Calculated properties

Q: What does PBEsol give for Au_Pt in CrPtPd6 intermetallic in P4/mmm (1 of 4 replaced)?
A: The ΔE_sub is -0.11 eV.

Q: What does PET-OMAD-S (machine-learned potential) give for V_Sb (q = 0) in strontium gold antimonide Sr2Au2Sb in C2/m (30-atom supercell, elemental reference states)?
A: The energy of formation is 2.18 eV.

Task: estimate the r2SCAN+rVV10 result for V_P (q = 0) in Ga2In2PSb3 in P3m1 (periodic cell with 32 atoms).
Answer: calculated HOMO-LUMO gap 0.000 eV

Task: estimate the HSE06 result for Zn_Cu (site 2 of 3) in Ag3Cu3P2S8 in P1 (1 of 6 replaced).
Answer: ΔE_sub 0.61 eV

Task: estimate the vdW-DF-C09 result for the (110) surface of VCrIrSi in F-43m (8.2 Å film).
Answer: electronic density of states near the Fermi level (within about 0.2 eV) 0.742 states/eV per atom, spin polarization ratio near the Fermi energy -37.77 % and maximum local spin moment 2.168 μB

Q: What does PBEsol give for a neutral Ru-on-Se antisite in RuSe2 in Pa-3 (24-atom cell)?
A: The total spin moment ms of the cell is 1.969 μB and the maximum local spin moment is 0.981 μB.

Task: estimate the PBEsol result for the indium nickel oxide InNiO3 in R3c (remark: doubtful).
Answer: E_f -1.20 eV/atom

Task: estimate the LDA result for Co3NiB4 in Cm.
Answer: electronic density of states near the Fermi level (within about 0.4 eV) 0.446 states/eV per atom

Q: What does r2SCAN give for B2C2Ca(100) in I4/mcm (t_film = 8.0 Å)?
A: The specific surface energy is 2.40 J m-2.

Task: estimate the PBEsol result for a (010) film of MgSc3Zn (about 10 Å thick ({001} on the underlying tetragonal axes)).
Answer: electronic density of states near the Fermi level (within about 0.2 eV) 1.354 states/eV per atom

Q: What does r2SCAN+rVV10+SOC give for Ti2Pt3Zn2 intermetallic in R-3m?
A: The electronic density of states near the Fermi level (within about 0.4 eV) is 0.504 states/eV per atom.

Task: estimate the r2SCAN result for As3Ir4S4Sb in R3.
Answer: electron effective mass m* 0.76 m_0

Task: estimate the r2SCAN+D3(BJ)-ATM result for V_Cd (q = 0) (site 4 of 6) in Cd6S4SeTe in P3m1 (periodic cell with 36 atoms) (remark: doubtful).
Answer: total spin moment ms of the cell 0.378 μB and maximum local spin moment 0.166 μB

Task: estimate the PBEsol result for SiO2 in P1.
Answer: median of the energy distribution of optical transitions 12.87 eV

Task: estimate the HSE06 result for CCaNNi(100) in P4/nmm (t_film = 6.8 Å).
Answer: work function φ 2.75 eV

Q: What does r2SCAN+rVV10 give for Mg2AgGaS4 in I-42m?
A: The threshold energy for strong absorption (10 per micrometer) is 3.640 eV, the reflectance at 589 nm is 16.79 %, the refractive index at a wavelength of 589 nm is 2.389, the k (589 nm) is 0.000, the refractive index at a wavelength of 193 nm is 2.780 and the k (193 nm) is 1.290.

Task: estimate the HSE06 result for CsRbSe in P4/nmm.
Answer: calculated band-gap energy 2.66 eV

Q: What does HSE06 give for V_Ga (q = 0) (site 4 of 4) in AlAsGa2P2 in Pmm2 (periodic cell with 24 atoms) (remark: doubtful)?
A: The total spin moment ms of the cell is 0.250 μB and the maximum local spin moment is 0.036 μB.

Task: estimate the r2SCAN result for the (010) surface of Ni2CuAl4 intermetallic in Amm2 (t_film = 5.5 Å) (remark: doubtful: the cells may differ in a second way, such as a distortion that only some of them made, so their differences needn't come from the stated change).
Answer: specific surface energy 1.83 J m-2

Task: estimate the r2SCAN result for Mg2In9Ga intermetallic in P4/mmm.
Answer: electronic density of states near the Fermi level (within about 0.4 eV) 0.395 states/eV per atom

Q: What does r2SCAN give for Bi_Si in lanthanum indium silicide La2InSi2 in P4/mbm (1 of 12 replaced)?
A: The electronic density of states near the Fermi level (within about 0.4 eV) is 0.442 states/eV per atom.

Task: estimate the LDA result for a two-dimensional (2D) nanosheet of Ge6Se8Sn in R-3 (1 monolayer).
Answer: ionization potential 5.56 eV

Q: What does PBEsol give for Cu_Mn in CrMn2Pt intermetallic in P4/mmm (x_Cu = 25%) (remark: doubtful)?
A: The cell parameter a is 3.760 Å, the unit-cell parameter c is 3.614 Å, the average distance from the dopant site to its 12 nearest neighbors is 2.625 Å and the change in cell volume per atom is 3.596 %.

Q: What does r2SCAN give for the lanthanum uranium arsenide La3UAs4 in Pm-3m?
A: The Poisson's ratio νH in the Hill approximation is 0.233, the longitudinal acoustic velocity (polycrystalline average) is 4.342 km s⁻¹, the polycrystalline transverse sound velocity is 2.562 km s⁻¹ and the θD from elastic constants is 275.4 K.

Q: What does PBEsol give for Mg2Au9 intermetallic in C2/m?
A: The E_f is -0.31 eV/atom.

Q: What does r2SCAN give for a two-dimensional (2D) nanosheet of CuZnBi intermetallic in Cmcm (1 monolayer) (remark: doubtful: it includes the strain energy of another functional's geometry)?
A: The E_f is 0.05 eV/atom.

Task: estimate the r2SCAN result for V_Zn (q = 0) (site 2 of 3) in iridium zinc germanide Ir6Zn5Ge in Cmmm (periodic cell with 36 atoms).
Answer: mean radial shift ⟨Δr⟩ of the defect's first neighbours (negative if inward) -0.041 Å and displacement d_max of the most displaced host atom 0.065 Å

Q: What does r2SCAN give for a neutral W interstitial in hP16-WB3 in P63/mmc (48-atom cell)?
A: The electronic density of states near the Fermi level (within about 0.4 eV) is 0.218 states/eV per atom.

Task: estimate the r2SCAN result for Ca2Pd2Ga in C2/c.
Answer: cell parameter a 9.887 Å, lattice constant b 5.689 Å, unit-cell parameter c 7.782 Å, ρ 5.649 g/cm^3, mean nearest-neighbour distance 2.732 Å and conventional-cell β 103.0 degrees

Q: What does r2SCAN+SOC give for the (010) surface of RuRhPtAl3 intermetallic in Amm2 (t_film = 4.2 Å)?
A: The electronic density of states near the Fermi level (within about 0.2 eV) is 0.557 states/eV per atom.

Task: estimate the TM result for Y2Sc2O in P4/mmm.
Answer: electronic density of states near the Fermi level (within about 0.4 eV) 1.136 states/eV per atom

Q: What does HSE06 give for the (001) surface of SrZnGa2 in Cmcm (13.4 Å film) (remark: doubtful: it includes the strain energy of another functional's geometry)?
A: The specific surface energy is 0.44 J m-2.